First-principles data

compound & space group & system & functional & remark & result \\
\hline
aluminium nitride & - & interstitial Al (Al(i)), charge 0, spin 1/2, about Cs symmetry, nucleus: Al with 3 N at 1.85 to 2.00 Å and 6 Al at 2.30 to 2.57 Å, part of the defect, 2.3 Å from the atom with the most spin & DD-PBE0 on HSE06 geometries & - & aluminum-27 nuclear quadrupole coupling eQV_zz/h -23.5 MHz; Voronoi spin population of the atom 0.164 electrons \\
alpha-aluminum(III) oxide & R-3c & As dopant on an Al site (As(Al)), charge -1, spin 1/2, about C3 symmetry, nucleus: Al with 6 O at 1.85 to 1.99 Å, 4.63 Å from the atom with the most spin, mean of 3 alike & DD-PBE0 on HSE06 geometries & - & aluminum-27 nuclear quadrupole coupling eQV_zz/h 2.58 MHz; Voronoi spin population of the atom 0.001 electrons \\
elemental silicon & - & Al–Zn defect pair (Al(Si)–Zn(Si)), charge 0, spin 1/2, about Cs symmetry, nucleus: Al with 3 Si at 2.40 to 2.41 Å and 1 Zn at 2.88 Å, part of the defect, 4.02 Å from the atom with the most spin & r2SCAN on HSE06 geometries & the cell is far too small for this state & aluminum-27 nuclear quadrupole coupling eQV_zz/h 26.3 MHz; Voronoi spin population of the atom 0.011 electrons \\
alpha-quartz silicon(IV) oxide & P3221 & Al–Al defect pair (Al(Si)–Al(Si)), charge -1, spin 1/2, about C1 symmetry, nucleus: Al with 4 O at 1.70 to 1.82 Å, part of the defect, 1.82 Å from the atom with the most spin & r2SCAN on HSE06 geometries & - & aluminum-27 nuclear quadrupole coupling eQV_zz/h 10.1 MHz; Voronoi spin population of the atom -0.008 electrons \\
monoclinic HfO2 & P21/c & Al on Hf's site next to N on O's site, charge -1, spin 1/2, on the O site with 3 Hf at a mean 2.08 Å, about C1 symmetry, nucleus: Al with 5 O at 1.85 to 2.12 Å and 1 N at 1.99 Å, part of the defect, 1.99 Å from the atom with the most spin & PBEsol on HSE06 geometries & this charge is never the stable one & aluminum-27 nuclear quadrupole coupling eQV_zz/h 4.50 MHz; Voronoi spin population of the atom -0.003 electrons \\
rutile (titanium(IV) oxide) & - & Al dopant on a Ti site (Al(Ti)), charge 0, spin 1/2, about C1 symmetry, nucleus: Al with 6 O at 1.87 to 1.95 Å, part of the defect, 1.95 Å from the atom with the most spin & DD-PBE0 on HSE06 geometries & - & aluminum-27 nuclear quadrupole coupling eQV_zz/h -2.65 MHz; Voronoi spin population of the atom -0.006 electrons \\
β-Ga2O3 & C2/m & Al on Ga's site next to interstitial O, charge -1, spin 1/2, on the Ga site with 6 O at a mean 2.00 Å, about C1 symmetry, nucleus: Al with 6 O at 1.81 to 2.02 Å, part of the defect, 3.47 Å from the atom with the most spin & HSE06 & this charge is never the stable one & aluminum-27 nuclear quadrupole coupling eQV_zz/h -6.29 MHz; quadrupole asymmetry parameter 0.49; Voronoi spin population of the atom 0.001 electrons; d-projected spin magnetization within the atom's PAW sphere 0.001 electrons \\
InGaZnO4 & P2/m & Al on Ga's site next to interstitial O, Ga and Zn ordered in rows, charge +1, spin 1/2, about Cs symmetry, nucleus: Al with 5 O at 1.81 to 1.95 Å, part of the defect, 1.95 Å from the atom with the most spin & DD-PBE0 on HSE06 geometries & - & aluminum-27 nuclear quadrupole coupling eQV_zz/h 1.82 MHz; Voronoi spin population of the atom -0.002 electrons \\